Simulation summary

Within PET-OMat-S (machine-learned potential), Sr4SeTeS2 (Cmmm) is found to have a shear modulus (Hill average) of 26.56 GPa, a Young's modulus (Hill average) of 65.37 GPa, a highest zone-centre vibration of the computed cell of 190.8 cm⁻¹, an energy of mixing from Sr4SeTe3 and Sr4SeS3 in the Cmmm structure of 46.23 meV/atom, a Poisson's ratio (Hill average) of 0.230 and a longitudinal speed of sound in a polycrystal of 4.294 km/s. KZnAuSe2 (Cmme) was studied in DFT-HSE06, where its theoretical band gap equals 2.31 eV.